Task: estimate the r²SCAN result for MgZr2Rh (P4mm) (at 4.5 GPa).
Answer: near-Fermi-level density of states (DOS, window half-width ≈ 0.2 eV) 0.443 states/eV per atom and average electron speed at the Fermi level 4.339 10⁵ m/s

Task: estimate the BLYP result for TaW2CN2 (Amm2).
Answer: near-Fermi-level density of states (DOS, window half-width ≈ 0.2 eV) 0.341 states/eV per atom

Q: What does HSE06 give for CaRh3SiGe (P-6m2)?
A: The near-Fermi-level density of states (DOS, window half-width ≈ 0.2 eV) is 0.211 states/eV per atom, the G_VRH is 89.62 GPa, the isotropic Young's modulus in the Voigt–Reuss–Hill (VRH) scheme is 226.6 GPa, the C11 is 251.6 GPa, the C12 is 76.54 GPa and the C13 is 119.2 GPa.

Task: estimate the LDA result for Ga3Al2AsSb4 (R3m) (-2.4% uniaxial strain along [0001]).
Answer: near-Fermi-level density of states (DOS, window half-width ≈ 0.2 eV) 0.054 states/eV per atom

Q: What does HSE12 give for Fe3Zn (P-6m2)?
A: The near-Fermi-level density of states (DOS, window half-width ≈ 0.2 eV) is 0.475 states/eV per atom and the average electron speed at the Fermi level is 4.189 10⁵ m/s.

Task: estimate the HSE06 result for SnPb3C2Ge2 (Pmm2) (+1.6% biaxial strain in the (001) plane).
Answer: near-Fermi-level density of states (DOS, window half-width ≈ 0.2 eV) 0.215 states/eV per atom, strain energy Es 4.051 meV/atom and mean in-plane stress (negative in compression) 1.652 GPa

Q: What does HSE06 give for HfVS2Se2 (C2/m)?
A: The near-Fermi-level density of states (DOS, window half-width ≈ 0.2 eV) is 0.192 states/eV per atom, the electron spin polarization in an energy window around EF is 54.95 % and the largest local magnetic moment (spin contribution) is 1.561 Bohr magnetons.

Task: estimate the OFR2 result for HfZrCO (P4/mmm).
Answer: near-Fermi-level density of states (DOS, window half-width ≈ 0.2 eV) 0.355 states/eV per atom and average electron speed at the Fermi level 7.555 10⁵ m/s